DFT results

Ge [Fd-3m], Bi on Ge's site at the coherent twin boundary on (111), charge +1, relative to its site in the bulk; PBEsol on rescaled r²SCAN geometries (VASP) (remark: not checked against measurements); E_seg (hexagonal stacking, 1.2 Å from the fault midplane) -0.071 eV; relative energy of the site with local cubic stacking at a distance of 2.1 Å from the middle of the fault -0.020 eV
C [Fd-3m], interstitial He at the intrinsic stacking fault on (111), charge 0, relative to its lowest site in the bulk; PBEsol on rescaled r²SCAN geometries (VASP) (remark: not checked against measurements); site energy at 1.0 Å from the fault center with 6 C neighbors -1.398 eV